HfNb11 (C2/m), neutral Nb vacancy (site 3 of 5), 36-atom cell, Nb-rich; HSE (remark: doubtful: it includes the strain energy of another functional's geometry); defect formation energy: 2.74 eV
O4 Pb3 (Pbam, orthorhombic), Nb_Pb (site 1 of 2), on 1 of 12 sublattice sites; r²SCAN; lattice constant a: 6.930 Å; lattice constant b: 9.931 Å; lattice constant c: 3.446 Å; mean distance from the doped site to its 6 nearest neighbours: 2.019 Å; change in volume per atom: -0.603 %
Mg3 Nb6 O11 (P-3m1, trigonal), Mo_Nb, on 1 of 12 sublattice sites; GGA-PBEsol (remark: doubtful); net spin moment of the cell: 0.125 μB; largest spin moment on one atom: 0.069 μB
Co1 Ru1 Si2 Ta2(11-20) surface (R-3m, rhombohedral), slab thickness = 5.9 Å; BEEF-vdW; density of states within about 0.2 eV of the Fermi level: 0.861 states/eV per atom
Al5As3Se3 (Pm), neutral As vacancy (site 2 of 2), 33-atom cell, from the pure elements; r²SCAN; defect formation energy: 4.52 eV
Ni1 P1 V1 (P-62m, hexagonal), neutral v_V, 27-atom supercell; HISS; density of states within about 0.4 eV of the Fermi level: 0.350 states/eV per atom
NiAs-type NbS(11-20) surface, slab thickness = 8.1 Å; MACE-MPA-0 (machine-learned potential); surface energy: 0.90 J/m²
CrRh (Cmmm), (100) surface, 8.6 Å film; GGA-PBEsol; calculated band gap: 0.00 eV
Ba2MgAu3Ge4 (P-4m2); r²SCAN; lattice constant a: 4.574 Å; lattice constant c: 11.03 Å
Ge3 Sc5 (Fmmm, orthorhombic), neutral V_Sc (11-fold site), Ge-rich limit, 32-atom supercell; GGA-PBEsol; defect formation energy: 0.93 eV
Ge1 Se3 Sn1 (P-31m, trigonal); r²SCAN+rVV10; density of states within about 0.2 eV of the Fermi level: 0.408 states/eV per atom
TiSiO4 (P63mc), neutral Cu interstitial, 36-atom cell; HSE (remark: doubtful); calculated widest gap near the Fermi level: 1.929 eV
Br2 Cr1(001) surface (P4_2/mnm, tetragonal), slab thickness = 5.6 Å; GGA-PBEsol; largest spin moment on one atom: 3.687 μB
In2O3 (Pbcn), (010) surface, 8.3 Å film; GGA-PBEsol; surface energy: 1.42 J/m²
RbYTlInI6 (R3); LDA; energy of formation: -1.33 eV per atom
C2 S1 Zr3 (P6_3/mmc, hexagonal), neutral V_C, 48-atom supercell; r²SCAN; density of states within about 0.4 eV of the Fermi level: 0.267 states/eV per atom
Sr4P2ClBr (P2/m), neutral Li interstitial, 32-atom cell, from the pure elements; LDA (remark: doubtful: it includes the strain energy of another functional's geometry); defect formation energy: 0.58 eV
Ag2 Mn1 Sb1 Se4 (Pmn2_1, orthorhombic); PBEsol+DMFT; largest lasting moment of a d shell in the paramagnet: 4.378 μB; largest instantaneous moment of a d shell: 4.435 μB
Cs4 H1 I1 Te1 (I4mm, tetragonal); PET-OMat-S (machine-learned potential); energy of formation: -0.97 eV per atom
Ag1 Pt6 Zr1 (P4/mmm, tetragonal); GGA-PBEsol; energy of formation: -0.55 eV per atom
Al3 Ba2 Ge4 Mg1 (C222, orthorhombic); HSE; density of states within about 0.4 eV of the Fermi level: 0.231 states/eV per atom
Al2 As1 Sb1(11-20) surface (P3m1, trigonal), slab thickness = 8.3 Å; LDA (remark: doubtful: it includes the strain energy of another functional's geometry); surface energy: 0.64 J/m²
In6 S1 Se5 (P3m1, trigonal), Cd_In (site 2 of 6), on 1 of 18 sublattice sites; DD-RSH-CAM; largest spin moment on one atom: 0.123 μB
Al1 Fe3 (I4/mmm, tetragonal), Ga_Al, on 1 of 8 sublattice sites; BEEF-vdW; density of states within about 0.4 eV of the Fermi level: 0.925 states/eV per atom; spin polarisation near the Fermi level: -37.31 %; net spin moment of the cell: 46.93 μB; largest spin moment on one atom: 2.358 μB